Calculated properties

Calculations on the reaction Si-Si + HF → Si-F + H-Si of one molecule with one Si-Si bond in hydrogenated amorphous SiC with 42 atomic percent hydrogen (simulated as Si40C44H60) (one representative bond, r = 2.21 Å, attacked atom Si (neighbors H ×1, C ×2, Si ×1), leaving atom Si (neighbors C ×3, Si ×1, angles to the bond 88°/100°/115°)) with r2SCAN on r2SCAN+rVV10 geometries (remark: barely checked against measurements; the glass is a bond-switching model; other bonds change too; probably about 0.2 eV too low, to judge by coupled cluster on molecules; the attacked bond doesn't fully break) yield an energy of the transition state with respect to the separated reactants (free molecule and glass) of 1.72 eV and a ΔE‡ relative to the molecule's lowest minimum beside the bond of 2.00 eV.
Calculations on a single Ti adatom on Cu(111) (unreacted with the surface) with PBEsol (remark: the same calculation in r2SCAN+rVV10 missed its lab check) yield a binding energy relative to the free atom (positive = bound) of 3.84 eV.
Calculations on an O atom (bonded to 1 In and 2 Zn; 3.17 Å from the defect) at an O vacancy (charge 0; the missing O was bonded to 3 In and 1 Zn; nearest metals In at 1.5 Å, Zn at 1.8 Å, In at 2.3 Å, In at 2.9 Å and Zn at 3.3 Å) in amorphous 5:1:6 indium-gallium-zinc oxide with LAK on r2SCAN geometries (remark: such values missed their lab check; a learned potential made the glass) yield a ¹⁷O quadrupole coupling C_Q (eQV_zz/h) of -3.14 MHz.
Calculations on the H3O⁺-assisted cleavage of the Si–N bond of Si(OH)3-NHSiF3 (a Si3N4 model cluster) by HF in water (associative reaction path, 1 M etchant as a preformed complex, 3 added explicit waters) with ωB97M-V/SMD//B3LYP-D4 (remark: this method missed its lab check; the change with temperature is unreliable; ωB97M-V's Si-N barriers are far below those from measured etch rates) yield a maximum Gibbs energy rise from the reactants or any minimum to a later transition state at 80 °C of 64.6 kJ/mol and a base-10 logarithm of the per-bond Eyring rate in s⁻¹ at 80 °C and a pre-associated etchant concentration of 1 mol L⁻¹ of 3.3.
With HSE06 on r2SCAN geometries, we obtain for an O atom (bonded to 4 In; 2.58 Å from the defect) at interstitial H (charge +1; as a hydroxyl; nearest metals In at 2.4 Å, In at 2.7 Å, Zn at 2.8 Å, Ga at 2.8 Å and In at 2.9 Å) in a-InGaZnO4 (remark: such values missed their lab check; a learned potential made the glass) a ¹⁷O quadrupole coupling C_Q (eQV_zz/h) of -2.19 MHz.
With r²SCAN, we obtain for a complex of a P atom occupying a N lattice site and an interstitial H atom in GaN (gallium nitride) (charge -1, Cs symmetry, atom: the defect's H, with 3 Ga as neighbours) a largest principal self-force constant with all other atoms frozen of 11.9 eV/Å², a middle eigenvalue of the on-site force-constant matrix with all other atoms held fixed of 6.64 eV/Å², an on-site force constant along the softest direction (all other atoms fixed) of 5.26 eV/Å² and a decrease in harmonic zero-point energy on replacing hydrogen with deuterium of 78 meV.
Calculations on a complex of an As atom occupying a Si lattice site and the Si vacancy in quartz (silica) in P3_221 (charge 0, spin 1/2, about C1 symmetry, nucleus: As with 4 O at 1.60 to 1.73 Å, part of the defect, 3.85 Å from the atom with the most spin) with r2SCAN on HSE06 geometries (remark: the isotropic part lacks core polarization; in a test radical the isotropic part was over 25% off the all-electron value) yield a Fermi contact hyperfine constant of ⁷⁵As of -0.75 MHz and a b(⁷⁵As) (anisotropic hf term, A∥ = a + 2b) of 0.23 MHz.
With r²SCAN, we obtain for a Cr atom occupying an Al lattice site in AlN (aluminum nitride) (q = +1, 2 unpaired spins) a shortest Cr–N distance around Cr (×3) of 1.87 angstrom, a force constant k of the Cr–N stretch (3 nearest N atoms) of 11.5 eV/Å², a distance between Cr and its 4th closest N neighbour of 1.89 angstrom and a Cr–N stretching force constant for the 4th nearest N atom of 9.8 eV/Å².
With B2GP-PLYP-D3(BJ)//ωB97X-D3(BJ), we obtain for the gas-phase dissociative electron attachment e⁻ + C6H5Br → Ph⁻ + Br (parent molecule: bromobenzene) (remark: not checked against measurements) a thermochemical onset at 0 K of 2.44 eV.
Calculations on a complex of an interstitial H atom and an interstitial H atom in rutile titanium dioxide in P4_2/mnm (0 charge state, S = 1, near-C1 symmetry) with DD-PBE0 on HSE06 geometries yield a spin population summed over all H atoms of 0.00 electrons, a spin population summed over all O atoms of 0.07 electrons and a spin population summed over all Ti atoms of 1.93 electrons.
Calculations on bond scission in CH3C(CH3)N* yielding CH3C(CH2)N* + H* on hexagonal MoSi2(10-11) terminated by Si atoms with harmonic transition-state theory on RPBE//rev-vdW-DF2 yield a log10 of the forward rate coefficient in s⁻¹ at 200 °C of -0.7, a log10 of the forward rate coefficient in s⁻¹ at 300 °C of 1.6, a log10 of the forward rate coefficient in s⁻¹ at 400 °C of 3.2 and a common logarithm of the rate constant of the back reaction in s⁻¹ per site, at 300 °C and unit coverages of 4.8.
Calculations on SiCl2 adsorbed on bare RuAl(110) (coverage 1.00 per nm², intact) with r2SCAN+rVV10 (remark: at best metastable, as a reacted form is lower in r2SCAN+rVV10) yield a min. d(Si–Ru), adsorbate Si to surface Ru of 2.35 angstrom and a largest change in Si-Cl bond length on adsorption of 0.022 angstrom.
With RPBE//r2SCAN+rVV10, we obtain for the reaction OH* + EtOH → OEt* + H2O (EtOH = ethanol) on TiN(111) covered by a complete O layer continuing the N sublattice, with H on one third of the O atoms (slab cell with a surface area of 0.93 nm²) (remark: not checked against measurements) a reaction energy before product desorption, relative to the separated reactants of -0.06 eV, a reaction energy including product desorption, relative to the separated reactants of 0.13 eV and a desorption energy of the gaseous by-product of 0.20 eV.
Calculations on the gas-phase reaction Al(dmap)3 → Al(dmap)2 + dmap (dmap: 1-dimethylamino-2-propoxo) with a collision-limit estimate on ωB97M-V//PBE0-D3(BJ) (remark: not checked against measurements) yield a log10(k∞,max/s⁻¹) at 200 °C of -36.9, a log10(k∞,max/s⁻¹) at 300 °C of -26.7 and a log10(k∞,max/s⁻¹) at 400 °C of -19.5.
With r2SCAN-D4//ωB97X-D3(BJ), we obtain for the gas-phase dissociative electron attachment e⁻ + Ti(NH2)(NMe2) → Ti(NMe2)⁻ + NH2 (remark: not checked against measurements; a structure keeps a stray imaginary mode) a thermochemical onset at 0 K of 3.53 eV.
Calculations on an O atom (bonded to 3 In and 1 Ga; to 3 In without the defect; 3.56 Å from the defect) at interstitial H (charge -1; as a hydroxyl; nearest metals In at 2.4 Å, In at 2.5 Å, In at 2.6 Å, In at 2.7 Å and In at 2.9 Å) in amorphous 10:1:1 indium-gallium-zinc oxide with LAK on r2SCAN geometries (remark: such values missed their lab check; a learned potential made the glass; the structure isn't a minimum in HSE06; it may ionize in a larger cell; metals trap two of the electrons, and in HSE06 such forms are almost never as stable as charge +1; includes a lasting rearrangement of the glass) yield a ¹⁷O quadrupole coupling C_Q (eQV_zz/h) of 2.19 MHz.
Calculations on the H3O⁺-assisted cleavage of the Si–N bond of Si(OH)F2-NHSiH3 (a Si3N4 model cluster) by HF in water (associative reaction path, 1 M etchant as a preformed complex, 3 added explicit waters) with ωB97M-V/C-PCM//B3LYP-D4 (remark: this method missed its lab check; no saddle was found, so a constrained structure stands in for it) yield a Gibbs free energy change from the isolated reactants to transition state 3 (silicon–nitrogen bond scission) at 25 °C of 3.6 kJ/mol.
With optB88-vdW//rev-vdW-DF2, we obtain for NH adsorbed on Al/Co-terminated CoAl(110) (lateral cell area: 0.91 nm²) (remark: not checked against measurements; the surface itself rearranges; may be far too high, as forms that rebuild the surface were set aside) a mean reaction energy per adsorbate for forming the adlayer from NH3(g) and H2(g), at 15.4 nm⁻² of 0.31 eV.
With PBE0-D3(BJ), we obtain for the gas-phase reaction GaMe2 → GaMe + Me a reactant Ga-C distance to the leaving group of 1.987 angstrom, a Σ(Wiberg-Mayer bond orders) to the leaving ligand of 0.91, a relaxed bond force constant k_relaxed for the bond that dissociates of 194 N/m, a total Bader charge of the departing ligand in the reactant complex of -0.40 e and a ΔE_elec for dissociation into unrelaxed fragments of 191 kJ/mol.
Calculations on a Zn atom (neighbours O at 1.97, 1.98, 1.99, 2.20 and 2.33 Å; nearest metal Ga at 2.90 Å; 4.15 Å from the defect) at an O vacancy holding one H (charge 0; as H on metal; the missing O was bonded to 2 Ga and 1 Zn; nearest metals Ga at 1.7 Å, Ga at 1.8 Å, Zn at 2.4 Å, Ga at 2.9 Å and Ga at 3.1 Å) in a-Ga-Zn-O (cation ratio Ga:Zn = 5:1) with LAK on r2SCAN geometries (remark: a learned potential made the glass; this form is never the stable one in HSE06) yield a s-projected atomic spin population (PAW sphere) of 0.002 electrons, a p-electron spin moment of the atom within its PAW sphere of 0.002 electrons and a d-orbital spin population in the atom's PAW sphere of 0.002 electrons.
Calculations on the gas-phase reaction Ir(MeCp)(chd) → Ir(cyclo[CH2CHCHCHCHCH])(MeCp) + H (chd: 1,3-cyclohexadiene) with r2SCAN+rVV10//PBE0-D3(BJ) (remark: not checked against measurements) yield a ΔH_rxn at 298 K of 352.0 kJ/mol.
With ωB97M-V//ωB97X-D3(BJ), we obtain for gaseous SiF2Br2 (name: dibromodifluorosilane) (remark: not checked against measurements) an EA_ad of 0.88 eV and an anion vertical detachment energy of 2.84 eV.
With detailed balance with unit sticking on optB88-vdW//rev-vdW-DF2, we obtain for HCl adsorbed on Al-terminated Al3Ta(110) (remark: the same calculation in rev-vdW-DF2 missed its lab check on binding energies) a log10(k_des/s⁻¹) at 200 °C of 11.0, a log10(k_des/s⁻¹) at 300 °C of 11.4 and a log10(k_des/s⁻¹) at 400 °C of 11.7.
With PBE0-D3(BJ)//ωB97X-D3(BJ), we obtain for the gas-phase dissociative ionization e⁻ + YCl3(OH2) → YCl3 + H2O⁺ + 2 e⁻ (remark: not checked against measurements) a thermochemical onset at 0 K of 13.55 eV.
Calculations on gaseous CoBr3 (name: cobalt tribromide) with B2GP-PLYP-D3(BJ)//ωB97X-D3(BJ) (remark: not checked against measurements; not a one-electron transition, so may not be a spectrum's first strong band) yield a VEA of 4.11 eV and an anion vertical detachment energy of 4.75 eV.
Calculations on the reaction Mg(HCOO)2* + 2 H* (on O) → Mg vacancy holding 2 H + Mg(HCOO)2(g) at a top Mg atom (originally bonded to 5 O) on MgO (100) surface, no adsorbates (A = 1.41 nm² per surface cell) with rev-vdW-DF2//r2SCAN+rVV10 (remark: not checked against measurements; a state may be metastable) yield an energy to desorb the etch product of 2.67 eV.
Calculations on [In(C2H3N3)(OH)(H2O)4]²⁺(aq) (octahedral, singlet, ligand bound by 1 ring N, protonated at ring N; ligand, in any protonation state: 1,2,4-triazole) with B3LYP-D4/C-PCM with no outer waters yield an indium–ring nitrogen bond length of 2.231 angstrom, a r(In-OH) of 2.048 angstrom and an In–O(H2O) bond length of 2.259 angstrom.
With r2SCAN+rVV10 with HSE06 band edges, we obtain for an interstitial Li atom in InAs (indium arsenide) (remark: a lower state may be missing; this method missed its lab check) a q_max (stable charge states) of 1 e and a lowest stable net charge of 0.00 e.
With RPBE//rev-vdW-DF2, we obtain for the reaction N2H4* → 2 NH2* on Ru(0001) precovered with 1.9 (Cp) per nm² (1.59 nm² cell) (remark: the clean surface's cell may differ in width) a coverage-induced shift of the transition-state energy from its clean-surface value, both relative to the gas phase of 0.58 eV.
Calculations on the recoil ejection of Si from the surface of bare Si(100) p(2x2) slab with tilted dimers (kick 50° from the outward normal at a random open azimuth to the Si atom, which has 3 Si-Si bonds to the surface and is outermost, 1.18 nm² cell at 0 K) with PBEsol on r2SCAN geometries (remark: the same calculation in r2SCAN missed its lab check on differences between elements' cohesive energies) yield an energy required to fully detach neutral Si without re-optimisation of any atomic positions of 6.44 eV.
Calculations on the reaction cyclo[CH2CH2CH2CH2CH]* → cyclo[CH2CH2CH2CHCH]* + H* on Si-terminated HfSi(210) (axes b < c < a) with harmonic transition-state theory on optB88-vdW//rev-vdW-DF2 (remark: the same calculation in rev-vdW-DF2 missed its lab check on barriers) yield a log10 of the forward rate coefficient in s⁻¹ at 200 °C of 10.8, a log10 of the forward rate coefficient in s⁻¹ at 300 °C of 11.2, a log10 of the forward rate coefficient in s⁻¹ at 400 °C of 11.5 and a common logarithm of the rate constant of the back reaction in s⁻¹ per site, at 300 °C and unit coverages of 9.1.
With scalar-relativistic ωB97M-V, we obtain for the K + Os system (two neutral atoms in free space) (lowest state found, E(AB) − E(A) − E(B)) (remark: not checked against measurements; lacks spin-orbit coupling, which matters here) an E_int at R = 1.6 Å of 9.685 eV, an E_int at R = 1.8 Å of 3.926 eV, an E_int at R = 2 Å of 1.545 eV, an E_int at R = 2.2 Å of 0.196 eV and an E_int at R = 2.4 Å of -0.562 eV.